DFT results

| formula | space group | system | method | remark | result |
|---|---|---|---|---|---|
| HfZrO₄ | Pc | nearest-neighbor Y_Zr–Sc_Hf pair, polar orthorhombic phase, Hf and Zr in alternate (001) planes, charge -1, spin 1/2, about C1 symmetry, nucleus: O with 1 Hf at 2.04 Å, 1 Sc at 2.16 Å and 1 Zr at 2.16 Å, 2.73 Å from the atom with the most spin | r2SCAN on HSE06 geometries | this charge is never the stable one | net unpaired spin inside the atomic Voronoi polyhedron 0.064 electrons |
| rutile SnO₂ | - | Y_Sn, charge +1, spin 1, about C2v symmetry, nucleus: Sn with 6 O at 2.00 to 2.16 Å, 2.16 Å from the atom with the most spin, mean of 2 alike | HSE | - | net unpaired spin inside the atomic Voronoi polyhedron -0.006 electrons; s-orbital spin population in the atom's PAW sphere -0.003 electrons; net p-electron spin within the atom's projector augmented-wave sphere -0.006 electrons; d-orbital spin population in the atom's PAW sphere -0.003 electrons; f-electron spin density integrated over the atomic PAW sphere 0.001 electrons |
| 3C-SiC | F-43m | Fe on Si's site, 3C polytype, charge -1, spin 5/2, about Td symmetry, nucleus: Si with 4 C at 1.88 to 1.89 Å, 4.35 Å from the atom with the most spin, mean of 6 alike | PBEsol on HSE06 geometries | - | net unpaired spin inside the atomic Voronoi polyhedron 0.002 electrons |
| cubic Y₂O₃ | - | nearest-neighbor F_O–Ca_Y pair, charge -1, spin 1/2, on the Y site with 6 O at a mean 2.28 Å, about C1 symmetry, nucleus: Y with 5 O at 2.23 to 2.35 Å and 1 F at 2.34 Å, with the most spin | r2SCAN on HSE06 geometries | - | net unpaired spin inside the atomic Voronoi polyhedron 0.149 electrons |
| diamond cubic Si | Fd-3m | nearest-neighbor Feᵢ–Au_Si pair, charge -1, spin 2, about Cs symmetry, nucleus: Si with 4 Si at 2.33 to 2.36 Å, 4.74 Å from the atom with the most spin, mean of 2 alike | r2SCAN on HSE06 geometries | the ground state is unsure | net unpaired spin inside the atomic Voronoi polyhedron 0.049 electrons |
| Ge-I | - | Co_Ge, at the measured lattice, charge 0, spin 1/2, about C3v symmetry, nucleus: Ge with 4 Ge at 2.44 to 2.45 Å, 6.17 Å from the atom with the most spin, mean of 3 alike | r2SCAN on HSE06 geometries | may be spin-contaminated | net unpaired spin inside the atomic Voronoi polyhedron 0.011 electrons |
| monoclinic ZrO₂ | - | nearest-neighbor v_O–Cl_O pair, charge 0, spin 1/2, on the O site with 3 Zr at a mean 2.09 Å and the O site with 3 Zr at a mean 2.09 Å, about C1 symmetry, nucleus: Zr with 7 O at 2.06 to 2.25 Å, 3.36 Å from the atom with the most spin | r2SCAN on HSE06 geometries | - | net unpaired spin inside the atomic Voronoi polyhedron 0.023 electrons |
| monoclinic HfO₂ | P2₁/c | nearest-neighbor Fᵢ–Ti_Hf pair, charge -2, spin 1/2, about C1 symmetry, nucleus: Hf with 7 O at 2.02 to 2.27 Å, 3.34 Å from the atom with the most spin | HSE | - | net unpaired spin inside the atomic Voronoi polyhedron 0.001 electrons; d-orbital spin population in the atom's PAW sphere 0.001 electrons |
| alpha-Al2O3 | R-3c | Si on Al's site next to Si on Al's site, charge +1, spin 1/2, about C1 symmetry, nucleus: Si with 6 O at 1.70 to 1.89 Å, part of the defect, 3.77 Å from the atom with the most spin | DD-PBE0 on HSE06 geometries | this charge is never the stable one | net unpaired spin inside the atomic Voronoi polyhedron 0.006 electrons |
| zinc-blende GaAs | F-43m | Ga on As's site next to a vacancy of As, charge +2, spin 1/2, about Cs symmetry, nucleus: Ga with 1 Ga at 2.35 Å and 2 As at 2.43 to 2.44 Å, 2.35 Å from the atom with the most spin | HSE | probably depends on the cell's size | net unpaired spin inside the atomic Voronoi polyhedron -0.004 electrons; s-orbital spin population in the atom's PAW sphere -0.005 electrons; net p-electron spin within the atom's projector augmented-wave sphere -0.006 electrons; d-orbital spin population in the atom's PAW sphere 0.006 electrons |
| HfSiO4 | I41/amd | Y on Hf's site next to interstitial H, charge +1, spin 1/2, about C1 symmetry, nucleus: Y with 8 O at 2.14 to 2.63 Å and 1 H at 2.62 Å, part of the defect, 2.63 Å from the atom with the most spin | HSE | - | net unpaired spin inside the atomic Voronoi polyhedron 0.001 electrons; s-orbital spin population in the atom's PAW sphere -0.001 electrons; net p-electron spin within the atom's projector augmented-wave sphere 0.001 electrons; f-electron spin density integrated over the atomic PAW sphere 0.001 electrons |
| hexagonal La₂O₃ | - | nearest-neighbor v_O–Al_La pair, charge -2, spin 1, on the O site with 4 La at a mean 2.39 Å, about C1 symmetry, nucleus: La with 6 O at 2.35 to 2.84 Å, 3.83 Å from the atom with the most spin | r2SCAN on HSE06 geometries | the ground state is unsure; probably depends on the cell's size | net unpaired spin inside the atomic Voronoi polyhedron 0.135 electrons |
| diamond (C) | - | W_C, charge -1, spin 1/2, about D2d symmetry, nucleus: W with 12 C at 1.86 to 2.60 Å, part of the defect and with the most spin | PBEsol on HSE06 geometries | - | net unpaired spin inside the atomic Voronoi polyhedron 0.606 electrons |
| bixbyite In₂O₃ | Ia-3 | Mo_In, charge +1, spin 1, on the In site with 6 O at a mean 2.19 Å, about C2 symmetry, nucleus: Mo with 6 O at 2.01 to 2.16 Å, part of the defect and with the most spin | r2SCAN on HSE06 geometries | - | net unpaired spin inside the atomic Voronoi polyhedron 1.584 electrons |
| zincblende InP | - | nearest-neighbor Si_In–O_P pair, charge +1, spin 1/2, about Cs symmetry, nucleus: P with 4 In at 2.54 to 2.57 Å, 2.54 Å from the atom with the most spin, mean of 2 alike | DD-PBE0 on HSE06 geometries | this charge is never the stable one | net unpaired spin inside the atomic Voronoi polyhedron 0.051 electrons |
| zincblende SiGe | - | vanadium-for-Si substitution, an ordered alloy, charge -1, spin 1, about Td symmetry, nucleus: Si with 4 Ge at 2.39 to 2.40 Å, 7.87 Å from the atom with the most spin, mean of 12 alike | DD-PBE0 on HSE06 geometries | - | net unpaired spin inside the atomic Voronoi polyhedron -0.003 electrons |
| rutile (TiO₂) | - | Rh_Ti, charge 0, spin 1/2, about C2h symmetry, nucleus: Ti with 6 O at 1.92 to 1.99 Å, 3.58 Å from the atom with the most spin, mean of 4 alike | r2SCAN on HSE06 geometries | - | net unpaired spin inside the atomic Voronoi polyhedron 0.001 electrons |
| beta-Si₃N₄ | P6₃/m | nearest-neighbor P_Si–Ge_Si pair, charge 0, spin 1/2, about C1 symmetry, nucleus: Si with 4 N at 1.74 Å, 4.52 Å from the atom with the most spin | HSE | this charge is never the stable one | net unpaired spin inside the atomic Voronoi polyhedron 0.005 electrons; s-orbital spin population in the atom's PAW sphere 0.002 electrons; net p-electron spin within the atom's projector augmented-wave sphere 0.002 electrons; d-orbital spin population in the atom's PAW sphere 0.001 electrons |
| zincblende GaP | F-43m | Au_Ga, charge -1, spin 1/2, about Cs symmetry, nucleus: P with 3 Ga at 2.33 to 2.35 Å and 1 Au at 2.42 Å, with the most spin | HSE | - | net unpaired spin inside the atomic Voronoi polyhedron 0.287 electrons; s-orbital spin population in the atom's PAW sphere 0.016 electrons; net p-electron spin within the atom's projector augmented-wave sphere 0.160 electrons; d-orbital spin population in the atom's PAW sphere -0.001 electrons |
| alpha-GaN | - | nearest-neighbor S_N–Li_Ga pair, charge +1, spin 1, about Cs symmetry, nucleus: Ga with 4 N at 1.94 to 1.95 Å, 3.53 Å from the atom with the most spin, mean of 2 alike | PBEsol on HSE06 geometries | - | net unpaired spin inside the atomic Voronoi polyhedron -0.001 electrons |